Computed values

amorphous Ga2O3, Ga atom (bonded to 6 O; 2.67 Å from the defect) at interstitial H (charge +1; as a hydroxyl; nearest metals Ga at 2.5 Å, Ga at 2.7 Å, Ga at 2.8 Å, Ga at 2.8 Å and Ga at 2.8 Å)
functional: r²SCAN
remark: not checked against measurements; a learned potential made the glass; without the cell's charged background, about 0.2 eV higher per unit of positive charge; with the core hole its sign may differ
initial-state Ga 1s core-level binding energy shift relative to the Ga average in the defect-free film: 0.24 eV
initial-state Ga 1s core-level binding energy shift relative to the same atom in the defect-free structure: 0.36 eV

polar orthorhombic (Pca21) HfO2 with In on 6.25% of the cation sites and compensating vacancies on 1.56% of the O sites, stress-free, one quasi-random Hf30In2O63 cell
functional: GGA-PBEsol
tr(ε^S)/3 (static, relative): 22.0
static dielectric tensor component ε_11 at fixed strain, with 1 along the long axis a: 19.5
low-frequency dielectric constant along [010], clamped cell: 23.8
ε_c at fixed strain (static, polar axis): 22.6

CoSi (P213, #198), Zr atom occupying a Co lattice site
functional: RPBE
remark: not checked against measurements; may not be converged with the cell's size; it's magnetic in only some functionals
formation energy relative to the most stable Zr site in the extreme Co-rich limit, where a native defect has zero formation energy: 3.46 eV
formation energy relative to the most stable Zr site in the extreme Si-rich limit, where a native defect has zero formation energy: 0.01 eV
E_f − E_f,min for Zr sites at mid-range chemical potentials: 1.73 eV

wurtzite-type AlN with indium on 25% of the cation sites, segregated to every second (0001) plane, stress-free, Al36In12N48 cell
functional: LDA
remark: the same calculation in r2SCAN+rVV10 missed its lab check
in-plane optical dielectric constant (perpendicular to c): 5.09
extraordinary component of the high-frequency dielectric tensor, E ∥ c: 5.36

amorphous In-Ga-Zn-O (In:Ga:Zn = 1:3:2), O atom (bonded to 2 Ga and 1 Zn; 3.51 Å from the defect) at an O vacancy holding one H (charge -1; as H on metal; the missing O was bonded to 3 Ga; nearest metals Ga at 1.6 Å, Ga at 1.8 Å, Ga at 2.1 Å, Ga at 3.4 Å and Ga at 3.6 Å)
functional: LAK on r2SCAN geometries
remark: such values missed their lab check; a learned potential made the glass; metals trap two of the electrons, and in HSE06 such forms are almost never as stable as charge +1
NQCC C_Q for ¹⁷O: 3.96 MHz

amorphous In-Ga-Zn-O (In:Ga:Zn = 5:1:6), In atom (neighbours O at 2.02, 2.05, 2.13 and 2.13 Å; nearest metal Zn at 3.04 Å; 2.29 Å from the defect) at an O vacancy (charge +2; the missing O was bonded to 1 In, 1 Ga and 2 Zn; nearest metals Zn at 2.0 Å, Ga at 2.1 Å, In at 2.3 Å, Zn at 2.8 Å and Zn at 3.0 Å)
functional: r²SCAN
remark: such values missed their lab check, which had only other elements; a learned potential made the glass
QCC C_Q for In-115: 589 MHz
electric-field-gradient (EFG) asymmetry η: 0.32

amorphous In-Ga-Zn-O (In:Ga:Zn = 2:1:2), O atom (bonded to 3 In and 1 Zn; 3.19 Å from the defect) at an O vacancy (charge 0; the missing O was bonded to 2 In and 2 Zn; nearest metals In at 2.0 Å, In at 2.2 Å, Zn at 2.6 Å, Zn at 3.1 Å and In at 3.7 Å)
functional: HSE06 on r2SCAN geometries
remark: such values missed their lab check; a learned potential made the glass; it may ionize in a larger cell
NQCC C_Q for ¹⁷O: -3.97 MHz

aqueous oxidation of the Si-Si bond of SiH(OSiH3)(SiH3)-SiH3 (a cluster model of silicon's native oxide) by HO2⁻, 3 further explicit waters, etchant at 1 mol/L, multistep oxidation
functional: ωB97M-V/C-PCM//B3LYP-D4
remark: this method missed its lab check
ΔG(separated reactants → reactant complex) at 25 °C: 29.5 kJ mol⁻¹
activation free energy from the separated reactants to the first transition state (Si–O bond formation) at 25 °C: 23.1 kJ mol⁻¹
ΔG(separated reactants → intermediate adduct) at 25 °C: -11.1 kJ mol⁻¹
Gibbs free energy of TS2 (Si–O formation, Si–Si and O–O cleavage, H transfer) relative to the separated reactants at 25 °C: 9.2 kJ mol⁻¹
relative Gibbs energy of the post-reaction complex (25 °C, separated reactants as zero): -539.2 kJ mol⁻¹

the gas-phase dissociative electron attachment e⁻ + AlMe2(AsH3) → AlMe2⁻ + AsH3
functional: r2SCAN-D4//ωB97X-D3(BJ)
remark: not checked against measurements
thermochemical onset at 0 K: -0.35 eV

ALD surface step MoCl4* + H* → MoCl3* + HCl* on Mo(110) with 10.7 nm⁻² of preadsorbed H, 1.12 nm² cell
functional: optB88-vdW//rev-vdW-DF2
remark: the same calculation in rev-vdW-DF2 missed its lab check on clean surfaces' barriers; it may split as it lands; the barrier may be too high, as the path starts above the reactants' lowest state; only an estimate, as no saddle converged
E_act vs. separately adsorbed reactants: 2.64 eV

Ca + Ca system (two neutral atoms in free space), lowest electronic state found, spin-unrestricted
functional: scalar-relativistic r2SCAN
N_α − N_β at R = 0.6 Å: 2
N_α − N_β at R = 0.7 Å: 2
N_α − N_β at R = 0.8 Å: 4
N_α − N_β at R = 0.9 Å: 4
N_α − N_β at R = 1 Å: 4
N_α − N_β at R = 1.1 Å: 2

the aqueous cleavage of the Si-O bond of SiF2-O in the ring SiF2O(SiH2O)2 (a cluster model of strained SiO2) by water (helped by H3PO4), 3 further explicit waters, etchant at 1 mol/L, associative path
functional: LC-ωPBE-D3(BJ)/SMD//B3LYP-D4
remark: this method missed its lab check; in ωB97M-V/SMD it lies below a neighboring minimum, so is no barrier from that side
TS2 free energy referenced to the free reactants (H-transfer step, T = 25 °C): 24.3 kJ mol⁻¹
TS3 free energy vs. free reactants (H transfer with Si-O bond rupture, 25 °C): 27.4 kJ mol⁻¹

fluorinated monoclinic HfO2(-111) surface (18.3 F/nm²), surface Hf atom (bonded to 3 O and 4 F, and to O of the adsorbate; 2.1 Å below the adsorbate-free surface's top heavy atom) beside intact adsorbed MoO2Cl2, coverage 0.76 per nm²
functional: r2SCAN+rVV10
remark: the surface is metastable, as it has a lower form; a bond of the surface opens
smallest bond length d(Hf–O): 1.97 Å
d_max(Hf–O): 2.31 Å
smallest bond length d(Hf–F): 2.05 Å
d_max(Hf–F): 2.39 Å
Hf–O bond length to the adsorbate: 2.18 Å

(101)-oriented α-cristobalite SiO2 with 4.9 × 10¹⁴ surface OCH3 groups/cm², surface C atom (bonded to 3 H and O; level with the surface's top heavy atom; one of 8 alike)
functional: r2SCAN+rVV10
carbon–hydrogen bond length: 1.09 Å
carbon–oxygen bond length: 1.43 Å

a-Al2O3 with a surface OH coverage of 7.2 per nm², HfCl4 adsorbed on a full inhibitor layer of bis(dimethylamino)dimethylsilane (bound by SiMe2(NMe2)2 + H* → SiC4H12N* + C2H7N; 1.8 per nm²), less one molecule per cell,, 1.11 nm² cell
functional: transition-state theory on HSE06-D3(BJ)//r2SCAN+rVV10
remark: not checked against measurements; one patch of a glass that a learned potential made; the slab has a lower form; with estimated vibrations
Arrhenius E_des for intact molecular desorption at 250 °C: 2.77 eV
decadic logarithm of the molecular desorption rate constant in s⁻¹ at 150 °C: -16.0
decadic logarithm of the molecular desorption rate constant in s⁻¹ at 250 °C: -9.6
decadic logarithm of the molecular desorption rate constant in s⁻¹ at 350 °C: -5.4

clean Si(001)-2×1, band of the wag of GeH2 bonded to Ge and Si (one mode per cell) at the reacting site after the step Ge2H6(g) → Ge2H5* + H* (at neighbouring atoms of two dimers in one row (bare Si and bare Si)), 2.4 nm² cell
functional: rev-vdW-DF2
remark: not checked against measurements; the product may have lower forms
IR intensity per cell with the field normal to the surface: 36 km/mol

(110) face of copper with one boron atom incorporated substitutionally in its first atomic layer
functional: r2SCAN+rVV10 on rescaled rev-vdW-DF2 geometries
remark: the same calculation in rev-vdW-DF2 missed its lab check on pure metals
substitutional incorporation energy (B source: gaseous BH3 minus 3/2 H2, Cu sink: crystalline Cu): -0.06 eV

GaF3(01-12) at its fivefold site, reaction Ga* + 3 F* + 2 NH3(g) → Ga vacancy + GaF3(NH3)2(g) at a top Ga atom (originally bonded to 5 F), 2.01 nm² cell
functional: r2SCAN+rVV10
remark: not checked against measurements
overall reaction energy per removed atom: 2.01 eV

TaInS2 (P63/mmc, #194), r2SCAN structure
functional: LAK + Boltzmann transport with a constant relaxation time
remark: the same calculation in r2SCAN missed its lab check on Hall coefficients for a constant mean free path; without dispersion, so weakly bound layers or chains may lie too far apart; so anisotropic that a polycrystal's value can lie far from the mean
ordinary low-field Hall coefficient R_H for B ∥ a at 295 K (negative for electrons): 0.731 ×10⁻¹⁰ m³/C
initial slope dρ_H/dB of the ordinary Hall resistivity at 295 K for B ∥ c (negative if electron-like): -1.83 ×10⁻¹⁰ m³/C
ordinary Hall effect (OHE) coefficient averaged over orientations at 295 K (weak field, negative for electrons): -0.122 ×10⁻¹⁰ m³/C

Si2N2O (Cmc21, #36), Zn atom occupying a Si lattice site, charge 0, spin 1, about C1 symmetry, nucleus: Si with 1 O at 1.61 Å and 3 N at 1.71 to 1.73 Å, 1.73 Å from the atom with the most spin
functional: HSE
remark: the isotropic part lacks core polarization
²⁹Si isotropic hyperfine coupling constant: 15.6 MHz
²⁹Si anisotropic hyperfine parameter b (with A∥ = a + 2b): 0.18 MHz

Mn in place of one W atom in the top plane of the W(110) surface
functional: RPBE on rescaled rev-vdW-DF2 geometries
remark: the same calculation in rev-vdW-DF2 missed its lab check on pure metals
E_f(Mn_W) referenced to a free Mn atom and solid W: -3.25 eV
E_seg (vs. equivalent site 4.4 Å deep, negative when this site is preferred): -0.55 eV

reaction MoO2Br2* + SiH3* → MoO2Br* + SiH3Br* on Si-terminated hexagonal MoSi2(10-11)
functional: rev-vdW-DF2
remark: this method missed its lab check
E_act vs. separately adsorbed reactants: 1.47 eV

InGaZnO4 (P2/m), Si on Ga's site next to a vacancy of Zn, Ga and Zn ordered in rows, charge 0, spin 1/2, about C1 symmetry, nucleus: Zn with 4 O at 1.97 to 1.99 Å, 1.99 Å from the atom with the most spin
functional: HSE
remark: this charge is never the stable one; the isotropic part lacks core polarization
⁶⁷Zn isotropic hyperfine interaction A_iso: -15.8 MHz
Zn-67 anisotropic HFCC A_dip (A∥ = A_iso + 2A_dip): -1.10 MHz

3C-SiC (F-43m, #216), Ti interstitial, charge +4, no free-carrier scattering, 1e20 defects/cm³
functional: HSE06 (partly with r2SCAN force constants) + T-matrix and Boltzmann transport
remark: the same calculation in r2SCAN missed its lab check on dopants that give free carriers; the defect's scattering is probably a little low; may not be converged in the phonon mesh; from a small supercell, whose images affect the defect strongly
LTC at 300 K with a 20 nm boundary MFP: 25.7 W/(m K)
LTC at 300 K with a 100 nm boundary MFP: 52.6 W/(m K)
LTC at 300 K with a 1000 nm boundary MFP: 100 W/(m K)